Simulation summary

| Crystal | Symmetry | Case | expt. | Method | Remark | Calculated smallest direct gap [eV] |
|---|---|---|---|---|---|---|
| magnesium metastannate (MgSnO3) | P21/m | -2.4% uniaxial strain along [010], other dimensions held | - | GLLB-SC | - | 5.431 |
| LiNbO3-type ZnTiO3 | R3c | -4.5% uniaxial strain along [0001] | unstrained ZnTiO3 (R-3): band gap = 3.1 eV | HSE06 | - | 4.662 |
| Ag2CaO4 | I41/a | - | - | N12 | - | 1.173 |
| YClBr2 | C2/m | +2.25% biaxial strain in the (001) plane | - | r2SCAN | - | 4.636 |
| MgMoO6RaSr | F-43m | - | - | LDA+U | - | 2.380 |
| O8Pb2SiSn | Immm | - | - | HSE06 | - | 1.398 |
| SnO | P213 | - | SnO (P4/nmm): smallest direct gap = 2.27 eV | DSH | - | 3.026 |
| SnGe | C2/m | at 4 GPa | - | r2SCAN | doubtful: the gap is so narrow that the bands may be crossed or inverted | 0.076 |
| LiNOSn | R3m | - | - | LDA | - | 0.886 |
| K2MgSe4Sn | I-4 | - | - | DD-RSH-CAM | - | 3.556 |
| Cd2Si3GeO10 | P-1 | - | - | DD-r2SCANH | - | 6.549 |
| AgCdNaO4Sn | I-4 | - | - | HSE06 | - | 1.771 |
| At3Ba4H4I | I4mm | - | - | optB88-vdW | doubtful: the pseudopotential, basis or grid may have caused an error | 2.989 |
| Pb4STe3 | R-3m | - | - | r2SCAN | - | 0.970 |
| Si2Sn | I-4m2 | -2% biaxial strain in the (001) plane | - | LDA | - | 0.284 |
| ZnZrF6 | R-3 | - | - | HSE06 | - | 8.777 |